Li2PdSn(210) surface in F-43m, no. 216 by DFT-r2SCAN → surface energy 1.0 J m⁻²
ZrTaVIr3Sn2Bi(010) surface in Cm, no. 8 by DFT-r2SCAN → work function Φ 4.4 eV
Mg4CdTe5 in I-4, no. 82, start: r²SCAN by G0W0@r2SCAN → min. Eg^dir (G0W0, r2SCAN start) 3.82 eV, minimum direct gap minus fundamental gap from G0W0 on top of r2SCAN 0.00 eV
SrO2 in C2/c by r2SCAN0 → magnetic moment per atom 0.0 μB per atom
Sc3As in Pnma, no. 62 by DFT-r2SCAN → D_calc 4.00 g cm⁻³, formation energy ΔEcp relative to the most competing phases 7 meV/atom, E_coh 4.56 eV/atom, DOS(EF) 0.52 per eV per atom
WAl3 in C2/m, no. 12 by DFT-r2SCAN → G-modulus 100 GPa, Young's modulus of elasticity 246 GPa
CsPd4S2 in Cmmm by DFT-r2SCAN → V/N 21 A^3/atom
PbBe2BPO7 in Pc, no. 7 by DFT-r2SCAN → G-modulus 67 GPa, Young's modulus of elasticity 156 GPa
Na3Ca2Th3F18 in Im-3m by r2SCAN+rVV10 → D_calc 5.52 g cm⁻³, E_coh 5.64 eV/atom
K2Mo2O7 in Cmce by DFT-HSE06 → calculated smallest direct gap 4.60 eV, calculated band gap including spin-orbit coupling 4.54 eV
Zn8SeS7 in Pmn21, no. 31 by r2SCAN+rVV10 → magnetic moment per atom 0.0 μB per atom
2H-CuAlO2(10-10) surface in P63/mmc, no. 194 by r2SCAN+U → VBM depth below vacuum 5.3 eV